Crystal & Symmetry & Case & experiment & Theory & Result \\
\hline
γ''-NbNi3 & I4/mmm & - & a = 3.624, c = 7.406 Å (γ'' (body-centred tetragonal)) & GGA-PBEsol & unit cell dimension a 3.589 Å; unit-cell edge length c 7.385 Å; calculated density 9.389 g/cm3; average nearest-neighbor distance ⟨d$_{NN}$⟩ 2.538 Å; closest atom–atom distance 2.538 Å \\
In5P2As3 & R3m & - & - & GGA-PBE & unit cell dimension a 4.309 Å; unit-cell edge length c 52.78 Å; calculated density 5.054 g/cm3; average nearest-neighbor distance ⟨d$_{NN}$⟩ 2.619 Å; closest atom–atom distance 2.584 Å \\
MoWN$_2$ & P3m1 & Sb$_\text{Mo}$, dopant: Sb, 25% & - & GGA-PBEsol & unit cell dimension a 2.935 Å; unit-cell edge length c 6.460 Å; mean distance between the dopant and its 4 nearest neighbours 2.332 Å; relative change in volume per atom 4.281 % \\
WGeSi & I4mm & Zn$_\text{Ge}$, 1 of 9 replaced & - & GGA-PBE & unit cell dimension a 3.278 Å; unit-cell edge length c 8.123 Å; mean distance between the dopant and its 10 nearest neighbours 2.691 Å; relative change in volume per atom -0.115 % \\
SiGe & P3m1 & Sb$_\text{Si}$ (site 3 of 6), 1 of 18 replaced & - & LDA & unit cell dimension a 3.921 Å; unit-cell edge length c 19.14 Å; mean distance between the dopant and its 4 nearest neighbours 2.576 Å; relative change in volume per atom 1.394 % \\
RuTeSe & Pmn2$_1$ & - & - & GGA-PBEsol & unit cell dimension a 3.893 Å; unit-cell edge length b 6.163 Å; unit-cell edge length c 5.057 Å; calculated density 8.421 g/cm3; average nearest-neighbor distance ⟨d$_{NN}$⟩ 2.500 Å; closest atom–atom distance 2.463 Å \\
Mo$_4$TaSc & F-43m & - & - & GGA-PBE & unit cell dimension a 7.501 Å \\
Ga$_3$InN$_4$ & P6$_3$mc & Al$_\text{Ga}$, 1 of 12 replaced & - & r²SCAN & unit cell dimension a 6.535 Å; unit-cell edge length c 5.306 Å; mean distance between the dopant and its 4 nearest neighbours 1.910 Å; relative change in volume per atom -0.537 % \\